Calculated properties

transition-state theory on rev-vdW-DF2//r2SCAN+rVV10 predicts that the reaction O-H* + HfI4 → O-HfI3* + HI on amorphous WO3 surface bearing 4.1 OH groups per square nanometer, a model of the native oxide on W metal (1.46 nm² supercell, gas pressure 10 Pa) (remark: this method missed its lab check on sticking probabilities; one patch of a glass that a learned potential made) has a log10 of the net rate per site in s⁻¹ at 150 °C, ignoring competing reactions of 3.9, a log10 of the net rate per site in s⁻¹ at 250 °C, ignoring competing reactions of 3.2, a log10 of the net rate per site in s⁻¹ at 350 °C, ignoring competing reactions of 2.5 and a log10 of the net rate per site in s⁻¹ at 450 °C, ignoring competing reactions of 2.0. optB88-vdW//rev-vdW-DF2 predicts that CH3CH2CHC adsorbed on Si-terminated C49-TiSi2(021) (axes a < c < b) (remark: the same calculation in rev-vdW-DF2 missed its lab check) has a formation energy (reference species: CH4(g), H2(g)) of 3.17 eV. harmonic transition-state theory on r2SCAN+rVV10//rev-vdW-DF2 gives the reaction OCHNCHC(O)O* → OCHNCHCO* + O* on Cu(111) (remark: the same calculation in rev-vdW-DF2 missed its lab check on barriers) a log10 k_fwd (s⁻¹) at 200 °C of 2.4, a log10 k_fwd (s⁻¹) at 300 °C of 4.4, a log10 k_fwd (s⁻¹) at 400 °C of 5.7 and a log10 of the backward rate constant in site⁻¹ s⁻¹ at 300 °C and unit coverages of 9.9. rev-vdW-DF2 gives CNH2 on Mo(111) a nearest-neighbour C_ads–Mo_surf distance of 2.10 Å, a nearest-neighbour N_ads–Mo_surf distance of 2.27 Å, a d(C–N) in the adsorbate of 1.44 Å and a longest N-H bond length in the adsorbate of 1.03 Å. LAK on r2SCAN geometries predicts that an O atom (bonded to 1 In, 1 Ga and 1 Zn; 3.58 Å from the defect) at an O vacancy (charge +2; the missing O was bonded to 3 In; nearest metals In at 2.5 Å, In at 2.5 Å, In at 2.5 Å, In at 3.3 Å and Zn at 3.4 Å) in amorphous InGaZnO_x (In/Ga/Zn molar ratio 2/1/2) (remark: such values missed their lab check; a learned potential made the glass; includes a lasting rearrangement of the glass) has a NQCC C_Q for ¹⁷O of -2.56 MHz. r2SCAN + transition-state theory gives interstitial H in amorphous Ga-Zn oxide (Ga:Zn = 1:1) (mean over sites) (remark: a learned potential made the glass; not checked against measurements) a log10 proton hopping rate [s⁻¹], lowest-Ea jump to a neighboring O, charge +1, 100 °C of 4.4, a log10 proton hopping rate [s⁻¹], lowest-Ea jump to a neighboring O, charge +1, 250 °C of 6.8 and a log10 proton hopping rate [s⁻¹], lowest-Ea jump to a neighboring O, charge +1, 400 °C of 8.2. optB88-vdW//rev-vdW-DF2 predicts that Al(acac) adsorbed on Al/Rh-terminated RhAl(110) (acac: acetylacetonate) (remark: the same calculation in rev-vdW-DF2 missed its lab check) has a formation energy referenced to solid Al and gas-phase CH4, H2O and H2 of 1.65 eV. harmonic transition-state theory on RPBE//rev-vdW-DF2 gives the reaction BN* → B* + N* on Ru(10-15) a log10 k_fwd (s⁻¹) at 200 °C of -2.1, a log10 k_fwd (s⁻¹) at 300 °C of 0.5, a log10 k_fwd (s⁻¹) at 400 °C of 2.3 and a log10 of the backward rate constant in site⁻¹ s⁻¹ at 300 °C and unit coverages of 1.7. ωB97X-D3(BJ) gives gaseous GeMe2(NH2)2⁺ (doublet, cation of: diaminodimethylgermane) a Hirshfeld charge q(Ge) of 0.57 e, a charge per CH3 ligand (Hirshfeld) of 0.05 e, a stockholder (Hirshfeld) charge on each amido group of 0.16 e, a Hirshfeld spin population ρ_spin(Ge) of 0.01, a Hirshfeld ρs per Me ligand of 0 and a Hirshfeld spin population on each NH2 ligand of 0.50. PBE0-D3(BJ) on r2SCAN+rVV10 geometries predicts that the reaction Si-CH3 + HF → Si-F + CH4 of one molecule with one Si-CH3 bond in amorphous porous organosilicate (SiCOH) with a 2:3 molar ratio of methyl groups to silicon (Si27C18O45H54 structural model) (for one 1.84 Å Si–C bond selected for low product energy, attacked Si coordinated by 3 O and 1 C, leaving C by 3 H and 1 Si, at 109°, 111° and 113° to the breaking bond) (remark: the glass is a bond-switching model) has a calculated band gap Eg at Γ of the pristine host (no molecule present) of 7.77 eV, a calculated Γ–Γ gap of the periodic cell at the reactant-complex geometry of 7.74 eV, a calculated E_LUMO − E_HOMO at Γ for the TS cell of 7.70 eV and a calculated cell bandgap at the Γ point after the reaction of 7.80 eV. transition-state theory on r2SCAN+rVV10 gives the reaction [C4H9O3P]H* + MoF6 → [C4H9O3P]MoF5* + HF at a full inhibitor layer of butylphosphonic acid (bound by BuPO3H2 → PC4H10O3* + ½ H2; 5.6 per nm²) on pristine TiN(100) (1.78 nm² supercell, gas pressure 10 Pa) (remark: not checked against measurements; from a constrained structure, not a true saddle; its electronic state is in doubt; the adsorbed precursor is ionized, so this holds only at about one per cell; with estimated vibrations) an Arrhenius activation energy of the surface reaction starting from the adsorbed state at 400 °C of 3.83 eV, a log10 of the frequency factor for reaction of the adsorbed molecule in s⁻¹ at 400 °C of 10.8 and a log10 of the first-order rate constant for reaction of the adsorbed species, in s⁻¹, at 400 °C of -17.9. transition-state theory on rev-vdW-DF2//r2SCAN+rVV10 gives the reaction O-H* + AlMe2(OiPr) → O-AlMe(OiPr)* + CH4 (AlMe2(OiPr) = isopropoxodimethylaluminium) at a full inhibitor layer of bis(dimethylamino)dimethylsilane (bound by SiMe2(NMe2)2 + H* → SiC4H12N* + C2H7N; 1.8 per nm²) on amorphous Al2O3 surface with an OH density of 7.2 nm⁻² (1.11 nm² supercell, gas pressure 10 Pa) (remark: not checked against measurements; one patch of a glass that a learned potential made; the slab has a lower form; with estimated vibrations) a log10 of the net rate per site in s⁻¹ at 150 °C, ignoring competing reactions of 1.6, a log10 of the net rate per site in s⁻¹ at 250 °C, ignoring competing reactions of 2.6 and a log10 of the net rate per site in s⁻¹ at 350 °C, ignoring competing reactions of 1.6. rev-vdW-DF2 gives B in place of one Ni atom 0.1 Å below the Ni/Si-terminated NiSi(010) surface (axes b < a < c) (remark: this method missed its lab check on pure metals) a ΔE for host + BH3(g) → host with B replacing one Ni + 3/2 H2(g) + Ni(s, ferromagnetic) of 0.51 eV and an E_seg (vs. equivalent site 5.0 Å deep, negative when this site is preferred) of -1.27 eV. ωB97M-V//ωB97X-D3(BJ) predicts that the gas-phase electron-impact dissociative ionization Fe(NO) + e⁻ → NO⁺ + Fe + 2e⁻ (remark: not checked against measurements; a ground state's spin is unsure; spin-contaminated) has a thermochemical reaction threshold ΔE(0 K) of 10.14 eV. RPBE-D3(0) on r2SCAN+rVV10 geometries gives an isolated N2 molecule on unsupported graphene with a V6 pore (one hexagon removed) terminated by 6 H atoms, one per edge atom (remark: r2SCAN+rVV10 missed its lab check on the few such cases measured; partly strain, at r2SCAN+rVV10's lattice constant) a potential energy at the permeation saddle point relative to infinite gas–sheet separation of 1.70 eV and a permeation barrier from the physisorbed state of 1.85 eV. r2SCAN + transition-state theory with r2SCAN vibrations predicts that Hf–vacancy pair on the Si sublattice in orthorhombic HfSi2 (Cmcm, #63) (remark: this method missed its lab check on diffusion in compounds) has a log₁₀ of the defect's own diffusivity parallel to a (cm²/s, not multiplied by defect concentration) at 300 °C of -14.3. PBEsol on rescaled r2SCAN geometries gives the V_Mo–H complex in cubic Mo3Al (Pm-3n, #223) (H with 3 Mo and 1 Al neighbors, including Mo vacancy formation, chemical potentials from gaseous H2 for H and the pure element for Mo) (remark: not checked against measurements) a heat of solution without zero-point correction of 2.81 eV and a ΔE_sol (with r2SCAN ZPE correction) of 2.87 eV. r2SCAN+rVV10//rev-vdW-DF2 predicts that Si-terminated hexagonal MoSi2(10-11) covered with atomic nitrogen (surface cell area 1.07 nm²) (remark: not checked against measurements; lies above a mixture of thinner and denser layers in rev-vdW-DF2) has an integral formation energy per adsorbate at 3.7 nm⁻², referred to gaseous N2 of -0.76 eV. r2SCAN with semicore states predicts that an O atom (bonded to 1 In and 3 Zn at 1.97 to 2.10 Å) in amorphous In-Ga-Zn oxide (In:Ga:Zn = 1:1:4) (defect-free, quenched sample 3) (remark: such values missed their lab check; a learned potential made the glass) has a NQCC C_Q for ¹⁷O of -2.95 MHz. LDA gives Y-doped layered hexagonal Al0.75Sc0.25N (16.7% of cation sites, layers held flat) (0% biaxial strain relative to the wurtzite phase's (0001) plane, one Al28Sc12Y8N48 SQS cell) (remark: not checked against measurements) a cell length a of 3.335 Å and a c-axis lattice parameter of 4.547 Å. r2SCAN+rVV10 gives the reaction O-AlMe(OiPr)* + H → O-Al(OiPr)(CH2)* + H2 (hydrogen abstraction by a radical; following O-H* + AlMe2(OiPr) → O-AlMe(OiPr)* + CH4; the grafted Al is bonded to one O and one OH of the surface) on α-cristobalite SiO2(101) with 4.9 single silanols per nm² (1.63 nm² cell) a zero-point correction to Ea from the adsorbed state of -0.07 eV, a zero-point vibrational energy (ZPVE) correction to the TS energy, relative to the separated reactants of -0.03 eV, a change in zero-point energy on adsorption, before reaction of 0.04 eV and a zero-point vibrational contribution to the energy of reaction, from isolated reactants to isolated products of -0.08 eV. RPBE//r2SCAN+rVV10 gives the reaction SiH3* → SiH2* + H* (decomposition of an adsorbed fragment; the group's H moves to a surface Ge atom that is bonded to its site, and its Si atom bonds to a surface Ge atom that is bonded to its site) at neighbouring atoms of two dimers in one row (Ge-SiH3 and Ge-H) on Ge(001)-(2×1), bare except at the reaction site (2.56 nm² surface cell) (remark: not checked against measurements) a ΔE_rxn, product at the best site found of 0.09 eV. transition-state theory on ωB97M-V//r2SCAN+rVV10 gives the reaction N-H* + Hf(NMe2)4 → N-Hf(NMe2)3* + HNMe2 (first ligand exchange) on amorphous Si3N4 with 4.3 NH2 and 4.3 NH per nm² (1.16 nm² surface cell) (remark: r2SCAN+rVV10 missed its lab check on barriers; a more strongly bound state lies off this path; its edge-sharing tetrahedra may be unusually reactive; one patch of a glass that a learned potential made) a lg(k/s⁻¹), adsorbed state → TS, at 100 °C of 7.1, a lg(k/s⁻¹), adsorbed state → TS, at 200 °C of 8.2, a lg(k/s⁻¹), adsorbed state → TS, at 300 °C of 8.9 and a lg(k/s⁻¹), adsorbed state → TS, at 400 °C of 9.5. r2SCAN + T-matrix and Boltzmann transport gives a substitutional P impurity at the Zn site (P_Zn) in rhombohedral ZnInGaO4 (R3m, #160) (ordered structure, charge state +3, phonon-carrier scattering neglected, directionally averaged) (remark: this method missed its lab check on dopants that give free carriers; the defect's scattering is probably a little low; the real, disordered material conducts heat much less well) a κph (T = 300 K, n_def = 1 × 10¹⁷ cm⁻³) of 24.7 W m-1 K-1, a κph (T = 300 K, n_def = 1 × 10¹⁸ cm⁻³) of 24.5 W m-1 K-1, a lattice thermal conductivity at room temperature for a defect concentration of 1 × 10¹⁹ cm⁻³ of 22.9 W m-1 K-1, a lattice thermal conductivity (LTC) with 1 × 10^20 defects/cm^3 at room temperature of 16.6 W m-1 K-1 and a lattice thermal conductivity κL (300 K, 1e21 defects/cm³) of 8.49 W m-1 K-1. PBE0-D3(BJ)//ωB97X-D3(BJ) predicts that the gas-phase dissociation ZrCl3(OiPr) → ZrCl3 + OiPr (remark: not checked against measurements) has an energy required to break the bond at T = 0 K of 4.95 eV. PBE0-D3(BJ)//ωB97X-D3(BJ) gives the gas-phase dissociative ionization e⁻ + FeBr2(CO)2 → FeBr(CO)2⁺ + Br + 2 e⁻ (remark: not checked against measurements) a thermochemical reaction threshold ΔE(0 K) of 10.57 eV. ωB97M-V/C-PCM//B3LYP-D4 with no outer waters predicts that the aqueous equilibrium [WO2(OH)2(H2O)2] + C6H6O2 ⇌ [WO(C6H4O2)(OH)2(H2O)] + 2 H2O (ligand, in any protonation state: catecholate) (remark: not checked against measurements, and ωB97M-V/SMD's mean absolute error on binding constants is 8.1 log units) has a log_10 K (25 °C) of 4.2. r2SCAN + Boltzmann transport with a constant relaxation time gives ZrSi2-type LuGe2 (crystal structure from r2SCAN, cell edges c, a, b in order of increasing length) (remark: this method missed its lab check on Hall coefficients for a constant mean free path; so anisotropic that a polycrystal's value can lie far from the mean) an initial slope dρ_H/dB of the ordinary Hall resistivity for B ∥ a at 295 K (negative if electron-like) of 1.16 ×10⁻¹⁰ m³/C, a low-field ordinary Hall constant at 295 K for a field applied along the b direction (positive if hole-like) of -0.029 ×10⁻¹⁰ m³/C, a low-field ordinary RH (295 K, H ∥ c) of 2.70 ×10⁻¹⁰ m³/C and a low-field ordinary Hall constant at 295 K, averaged over field directions (positive if hole-like) of 1.27 ×10⁻¹⁰ m³/C. r2SCAN gives an O atom (bonded to 2 In and 1 Ga; 3.38 Å from the defect) at an O vacancy holding one H (charge +1; as H on metal; the missing O was bonded to 2 In and 1 Ga; nearest metals Ga at 1.8 Å, In at 2.6 Å, In at 2.6 Å, Ga at 2.9 Å and In at 3.6 Å) in a-In-Ga-O (cation ratio In:Ga = 3:1) (remark: not checked against measurements; a learned potential made the glass; without the cell's charged background, about 0.2 eV higher per unit of positive charge; with the core hole its sign may differ) an initial-state chemical shift of the O 1s binding energy from its mean in the defect-free film of 0.20 eV and a change in the atom's initial-state O 1s binding energy on introducing the defect of 0.00 eV. r2SCAN-D4/SMD//B3LYP-D4 predicts that the H3PO4-assisted Si-O hydrolysis step in aqueous etching of SiO2 (modeled by the Si(OH)3-OSiF3 cluster) (associative attack at 1 molar etchant, with 3 more water molecules included explicitly) (remark: this method missed its lab check; in ωB97M-V/SMD it lies below a neighboring minimum, so is no barrier from that side) has a G_rel of the 2nd TS (H transfer, 25 °C, reference: reactants at infinite separation) of 42.5 kJ mol⁻¹. ωB97M-V//r2SCAN+rVV10 predicts that Hf(NMe2)4 adsorbed on a free monolayer of h-BN (adsorbed as the whole molecule, 0.74 per square nanometre) (remark: not checked against measurements) has an energy of adsorption, negative when adsorption is favorable of -0.78 eV. HSE06 gives a substitutional P impurity at the Si site (P_Si) in zircon-type HfSiO4 (charge -2, spin 1/2, about C1 symmetry, nucleus: O with 1 Si at 1.66 Å and 2 Hf at 2.06 to 2.30 Å, 2.88 Å from the atom with the most spin) (remark: this charge is never the stable one) a ¹⁷O Fermi contact term of -13.7 MHz, a uniaxial hyperfine constant b of the oxygen-17 nucleus (A∥ = a + 2b) of -2.00 MHz, a ¹⁷O quadrupole coupling constant of 3.24 MHz, a quadrupole asymmetry parameter of 0.82, a spin density integrated over the atom's Voronoi cell of 0.016 electrons and a net s-electron spin within the atom's projector augmented-wave sphere of 0.001 electrons.